{"formula": "NiCp adsorbed on Al/Ni-terminated NiAl(110) precovered with 0.6 Ni(Cp) per nm²", "case": "1.64 nm² cell", "xc": "rev-vdW-DF2", "nearest-neighbour distance from adsorbate Ni to surface Ni [Å]": 2.40, "shortest Ni–Al bond length between adsorbate and surface [Å]": 2.48, "length of the longest Ni-C bond within the adsorbed species [Å]": 2.12, "length of the C–C bond in the adsorbed state [Å]": 1.43}
{"formula": "Ni(CO)₂ adsorbate on Ni(111)", "xc": "rev-vdW-DF2", "nearest-neighbour distance from adsorbate Ni to surface Ni [Å]": 2.33, "shortest C–Ni bond length between adsorbate and surface [Å]": 1.91, "length of the longest Ni-C bond within the adsorbed species [Å]": 1.98, "length of the longest Ni-O bond within the adsorbed species [Å]": 2.07, "internal C-O bond length of the adsorbate [Å]": 1.24}